compound  case  method  remark  result
regular Si-Si bond with added 2 H near the interface of Si4O5N2 on Si(001)  Si side of interface 1, d = 1.0 Å  HSE06  one site in one model; not checked against measurements  passivation reaction energy (negative if exothermic) exchanging atoms with H2 molecules (Fermi level at mid-gap of Si) -0.03 eV
gas-phase ion-pair formation e⁻ + CoH(chd) → CoH⁻ + chd⁺ + e⁻  chd: 1,3-cyclohexadiene  r²SCAN-D4//ωB97X-D3(BJ)  not checked against measurements; a ground state's spin is unsure  thermochemical threshold energy at 0 K 9.04 eV
two-atom system of uncharged Sc and Ir in free space  head-on approach along the lowest potential curve found, at the stated c.m. energy  scalar-relativistic Hartree-Fock  not checked against measurements  distance of closest approach (at 300 eV) 0.849 Å; distance of closest approach (at 1000 eV) 0.629 Å; distance of closest approach (at 3000 eV) 0.4476 Å
*AlH3 + *CuCl → *AlH3Cl + *Cu on Al-terminated θ-phase CuAl2(001)  -  harmonic transition-state theory on optB88-vdW//rev-vdW-DF2  the same calculation in rev-vdW-DF2 missed its lab check on barriers; the surface itself rearranges; the saddle is only one stage's, and another may be higher; DFT didn't follow the whole path  log10 of the backward rate constant in s⁻¹ (300 °C, per site at unit coverages) 9.1
two-atom system of uncharged Ge and In in free space  lowest state found, φ defined by V(r) = (Z_1Z_2e²/4πε_0r)φ(r)  scalar-relativistic r²SCAN  not checked against measurements  screening function (0.3 Å apart) 0.127; screening function (0.35 Å apart) 0.0997; screening function (0.4 Å apart) 0.0803; screening function (0.5 Å apart) 0.0508; screening function (0.6 Å apart) 0.0333; screening function (0.7 Å apart) 0.0230
acac adsorbed on Al/Sc-terminated Al3Sc(111)  acac: acetylacetonate  r²SCAN+rVV10//rev-vdW-DF2  the same calculation in rev-vdW-DF2 missed its lab check  formation energy (against CH4(g), H2O(g) and H2(g)) 3.51 eV
gas-phase DEA channel MgBr(OH) + e⁻ → MgBr⁻ + OH  -  PBE0-D3(BJ)//ωB97X-D3(BJ)  not checked against measurements  thermochemical threshold energy at 0 K 2.77 eV
CH3Cl* → CH3* + Cl* on the Sc/Si-terminated ScSi(010) surface (lattice constants c < a < b)  -  harmonic transition-state theory on optB88-vdW//rev-vdW-DF2  the same calculation in rev-vdW-DF2 missed its lab check on barriers  log10 of the reaction probability per collision from the gas (300 °C) 0.0
the reaction cyclo[C(C(CH2)(CH3))CHCHC(CH3)CHCH]* + O* → cyclo[C(C(CH)(CH3))CHCHC(CH3)CHCH]* + OH* on Ru(0001)  -  rev-vdW-DF2  this method missed its lab check  activation barrier from the separately adsorbed reactants 1.58 eV
single Ga-for-Co substitution 0.2 Å under the mixed Al–Co termination of CoAl(110)  -  rev-vdW-DF2  -  height of Ga above the clean surface's top atoms 0.48 Å; displacement of Ga from the lattice site 0.69 Å; distance from Ga to the nearest Al 2.62 Å; distance from Ga to the nearest Co 2.75 Å; Bader charge of Ga -0.55 e; largest displacement of a host atom 0.17 Å
a-Al2O3 slab with 7.2 surface OH per nm²  MoOF4 adsorbed on a full inhibitor layer of aniline (bound by aniline + OH* → C6H6N* + H2O; 4.5 per nm²), 10 Pa gas pressure, 1.11 nm² cell  transition-state theory on optB88-vdW//r²SCAN+rVV10  not checked against measurements; one patch of a glass that a learned potential made; the slab has a lower form; with estimated vibrations  log10 of the equilibrium fractional coverage by the intact molecule, ignoring reactions (400 °C) -8.8
SiH2I2 adsorbed on bare α-quartz SiO2(0001) with siloxane-bridge termination  intact molecule, surface coverage 0.70 nm^-2  r²SCAN+rVV10  -  deformation energy of the surface 0.00 eV; deformation energy of the adsorbate 0.00 eV; interaction energy of the deformed adsorbate and surface -0.31 eV; nonlocal dispersion term of the adsorption energy -0.22 eV; zero-point energy change on adsorption 0.01 eV; highest harmonic wavenumber of the adsorbate 2280 cm-1